Calculated properties

formula & method & remark & activation barrier from the adsorbed reactant [eV] \\
\hline
*COOH → *CO$_2$ + *H over Ir(100) & rev-vdW-DF2 & this method missed its lab check & 1.07 \\